Computed values

compound & symmetry & system & functional & remark & result & measured \\
\hline
BaIr8P4 & I4/m & (110) surface, 14.6 Å film & r2SCAN & - & DOS within ~0.2 eV of E$_{F}$ 0.401 states/eV per atom & - \\
hexagonal ZnTe & P6$_{4}$22 & scandium-for-zinc substitution, site fraction 1/12 & WC & doubtful & total magnetization of the cell 0.008 Bohr magnetons; largest atomic spin magnetic moment 0.004 Bohr magnetons & - \\
monoclinic ZrTe$_{2}$ & C2/m & - & PET-OMAD-S (machine-learned potential) & - & mean atomic volume 25.6 Å³ per atom & - \\
monoclinic In$_{2}$Ga$_{2}$SnO$_{8}$ & C2/m & neutral tin on the gallium site, 39-atom simulation cell & r2SCAN & - & average outward breathing displacement of the defect's nearest neighbours 0.055 Å; maximum change in position of a host atom 0.153 Å & - \\
orthorhombic Ti$_{4}$AlN$_{2}$O & Amm2 & - & r2SCAN+rVV10 & - & DOS within ~0.4 eV of E$_{F}$ 0.456 states/eV per atom & - \\
tetragonal In$_{5}$Ga$_{2}$N$_{7}$ & I$\bar{4}$m2 & - & HSE06 & - & ΔH$_{f}$ -0.06 eV atom⁻¹ & - \\
monoclinic Ga$_{3}$N$_{2}$P & C2 & (100) slab, 15.2 Å slab & WC & doubtful: it includes the strain energy of another functional's geometry & specific surface energy 1.03 J/m^2 & - \\
TaNbMo2As8 & Pm & - & MACE-MPA-0 (machine-learned potential) & - & B$_{0}$ 151 GPa & - \\
GaBP2 & Cmmm & - & PBEsol+D3 & doubtful: it includes the strain energy of another functional's geometry & ΔH$_{f}$ -0.16 eV atom⁻¹ & - \\
tetragonal MgBeGe$_{2}$P$_{4}$ & I$\bar{4}$ & - & PBEsol & - & B$_{0}$ 78 GPa & - \\
ZnSiO$_{3}$ ilmenite & - & arsenic-for-silicon substitution, site fraction 1/8 & HSE12s & - & theoretical maximum bandgap in the neighbourhood of the Fermi energy 3.262 eV; theoretical ε(lowest unoccupied) − ε(highest occupied) 1.263 eV; total magnetization of the cell 1 Bohr magnetons; largest atomic spin magnetic moment 0.262 Bohr magnetons & - \\
TiNbCAs & P-3m1 & N substituting for C (next to 6 Nb), 1 in 8 & r2SCAN+SOC & - & DOS within ~0.4 eV of E$_{F}$ 0.290 states/eV per atom & - \\
monoclinic CdZn$_{7}$S$_{8}$ & Pm & phosphorus-for-sulfur substitution (site 6 of 8), site fraction 1/16 & MACE-MPA-0 (machine-learned potential) & - & ΔE$_{sub}$ 1.54 eV & - \\
Rb6Li2Ag4BiSb3 & Cm & - & HSE06 & - & mean atomic volume 36.2 Å³ per atom & - \\
trigonal Zr$_{3}$TiSe$_{8}$ & P$\bar{3}$m1 & - & OFR2 & doubtful: it includes the strain energy of another functional's geometry & ΔH$_{f}$ -1.39 eV atom⁻¹ & - \\
hexagonal Sr$_{2}$H$_{3}$NO$_{6}$ & P$\bar{6}$2m & barium-for-strontium substitution, site fraction 1/4 & HSE06 & - & theoretical maximum bandgap in the neighbourhood of the Fermi energy 4.620 eV; theoretical ε(lowest unoccupied) − ε(highest occupied) 4.620 eV & - \\
trigonal In$_{2}$Al$_{4}$P$_{5}$As & P3m1 & - & PET-OMat-S (machine-learned potential) & - & arithmetic mean of the Voigt and Reuss shear moduli 39.03 GPa; Hill Young's modulus E$_{H}$ 98.90 GPa; C$_{11}$ 125.5 GPa; C$_{12}$ 48.41 GPa; C$_{13}$ 35.86 GPa; C$_{33}$ 145.4 GPa & - \\
tetragonal Zr$_{4}$VIrGa$_{2}$ & I4/mmm & - & SevenNet-0 (machine-learned potential) & doubtful: the cell and its end members may not have kept one structure & E$_{mix}$ (ref. Zr$_{5}$IrGa$_{2}$ and V$_{5}$IrGa$_{2}$, both I4/mmm) -58.20 meV atom⁻¹ & - \\
Nb2CSSe & P3m1 & sheet, 2 layers & rVV10 & doubtful & work function Φ 5.14 eV & - \\
tetragonal ZnSe & P4$_{2}$/mnm & (101) slab, 10.4 Å slab & TM & - & valence band maximum below the vacuum level 5.79 eV & ZnSe (F-43m): ionisation energy 6.7 eV (approximate) \\
trigonal Sn$_{5}$Ge$_{7}$ & P3 & arsenic-for-germanium substitution (next to 1 Ge and 3 Sn), site fraction 1/21 & SCAN & doubtful: it includes the strain energy of another functional's geometry & ΔE$_{sub}$ 0.10 eV & - \\
cubic Y$_{4}$RhAl & F$\bar{4}$3m & silver-for-rhodium substitution, site fraction 1/4 & r2SCAN & - & ΔE$_{sub}$ 1.70 eV & - \\
orthorhombic CaYIr$_{2}$Ga & Imm2 & - & PBEsol & - & ΔH$_{f}$ -0.68 eV atom⁻¹ & - \\
tetragonal Fr$_{2}$KCdF$_{6}$ & I4/m & - & HSE06 & doubtful: the average over energy may be far from the value at the Fermi level itself, and can even change the other way & DOS within ~0.4 eV of E$_{F}$ 0.534 states/eV per atom & - \\
Ru9Ir5 & P3m1 & Cu substituting for Ir (site 2 of 5), 20% Cu & vdW-DF-C09 & - & DOS within ~0.4 eV of E$_{F}$ 0.867 states/eV per atom & - \\
cubic Ni$_{3}$Sb & Pm$\bar{3}$n & neutral oxygen interstitial defect, 32-atom host supercell, Sb-rich regime & r2SCAN+rVV10 & - & E$_{form}$ -0.31 eV & - \\
monoclinic LaPd$_{2}$F$_{8}$ & C2/m & nickel-for-palladium substitution, site fraction 1/6 & r2SCAN+rVV10 & doubtful: the cells may be in different spin or electronic states, so their differences needn't come from the stated change & ΔE$_{sub}$ -1.94 eV & - \\
SrRu2O6 & P-31m & (10-11) surface, 6.8 Å film & r2SCAN & - & valence band maximum below the vacuum level 4.77 eV & - \\
Pd$_{8}$Te & - & thin film exposing the (110) face, ca. 12 Å thick, outermost palladium exchanged for nickel & r2SCAN & - & total magnetic moment per atom 0.19 Bohr magnetons per atom & - \\
orthorhombic In$_{5}$Ge & Cmmm & (010) slab, 8.2 Å slab & BEEF-vdW & doubtful: it includes the strain energy of another functional's geometry & specific surface energy 0.30 J/m^2 & - \\
rhombohedral InBP$_{2}$ & R3m & gallium-for-indium substitution (site 2 of 2), site fraction 1/8 & r2SCAN+SOC & - & DOS within ~0.4 eV of E$_{F}$ 0.053 states/eV per atom & - \\
tetragonal Cs$_{3}$ReO$_{4}$ & I$\bar{4}$2m & rubidium-for-cesium substitution (site 1 of 2), site fraction 1/12 & r2SCAN & - & unit cell dimension a 6.751 Å; unit-cell edge length c 8.373 Å; doped-site bond distance d$_{avg}$, averaged over the 4 nearest neighbours 2.992 Å; lattice volume change on a per-atom basis -0.889 % & - \\